DFT results

[r2SCAN+rVV10] InScK₂Se₄ [#10]: formation energy from the elements = -1.45 eV per atom
[r2SCAN] Pd₃Co [#62]: formation energy from the elements = 0.02 eV per atom
[PBE] HgAs2O6 [P-31m]: formation energy from the elements = -0.98 eV per atom
[HSE06] chromium(II,III) oxide (Cr₃O₄) [#2]: formation energy from the elements = -2.23 eV per atom; vs expt.: Cr3O4 (phase not stated): formation enthalpy -1417.5 kJ/mol (298 K)
[r2SCAN+U+rVV10] KMn2O3(OH) [P21/m]: formation energy from the elements = -1.80 eV per atom
[r2SCAN+rVV10] AgBiTe2 [P3m1], no spin: formation energy from the elements = -0.17 eV per atom
[r2SCAN+rVV10] SrSiN₂ [#227]: formation energy from the elements = -1.06 eV per atom
[r2SCAN] GaNi₃Sc₃Si₂ [#189]: formation energy from the elements = -0.77 eV per atom
[r2SCAN+rVV10] KHTeOF₄ [#4]: formation energy from the elements = -2.22 eV per atom
[r2SCAN] Ni₃Sr₂Se₂ [#166]: formation energy from the elements = -0.75 eV per atom
[r2SCAN+U] nickel(III) oxide (Ni₂O₃) [#60]: formation energy from the elements = -0.91 eV per atom; vs expt.: Ni2O3 (phase not stated): formation enthalpy -487 kJ/mol (298 K)
[PBE] SnInGd₆ [#225]: formation energy from the elements = -0.39 eV per atom
[PBE] Nb₂HfN₂ [#166]: formation energy from the elements = -1.13 eV per atom
[r2SCAN] Co₂FeSi₂ [#12]: formation energy from the elements = -0.37 eV per atom
[PBE] Zn₂Au₂U [#139]: formation energy from the elements = -0.16 eV per atom
[PBEsol] Co₉CeSi₄ [#140]: formation energy from the elements = -0.54 eV per atom
[HSE06] Be₂MgH₆ [#21]: formation energy from the elements = -0.07 eV per atom
[r2SCAN+rVV10] tetragonal Mn2PtSn [I-4m2]: formation energy from the elements = -0.37 eV per atom
[r2SCAN] Li2VBeH6 [P-1]: formation energy from the elements = -0.30 eV per atom
[r2SCAN+U] NaFe5O8 [C2/m]: formation energy from the elements = -1.53 eV per atom
[r2SCAN] Au₂NaKS₄ [#128]: formation energy from the elements = -0.63 eV per atom
[r2SCAN+U] LiIrF4 [P21212]: formation energy from the elements = -2.10 eV per atom
[r2SCAN+rVV10] KInGeTe4 [I-4]: formation energy from the elements = -0.48 eV per atom
[r2SCAN] Al₂NiS₄ [#164]: formation energy from the elements = -1.03 eV per atom